Computed values

Compound & Case & Theory & Remark & log10 P (P in mol m⁻¹ s⁻¹ Pa⁻¹, dilute gas, 25 °C, median of 5 cells) & log10 P (P in mol m⁻¹ s⁻¹ Pa⁻¹, dilute gas, 200 °C, median of 5 cells) & log10 P (P in mol m⁻¹ s⁻¹ Pa⁻¹, dilute gas, 400 °C, median of 5 cells) & log10 P (P in mol m⁻¹ s⁻¹ Pa⁻¹, dilute gas, 900 °C, median of 5 cells) \\
\hline
amorphous phosphosilicate with a 1:8 phosphorus-to-silicon atom ratio (represented by Si$_{32}$P$_{4}$O$_{74}$) & one Cl2 molecule & transition-state theory on r2SCAN+rVV10 & not checked against measurements; the glass is a bond-switching model; uncertain by an order of magnitude or more; a real film may be far more permeable; in some cells what the saddle joins is unconfirmed, or the top is approximate, as no saddle converged, or the gas only turns or shifts at the saddle & -41.5 & -32.1 & -27.2 & -22.2 \\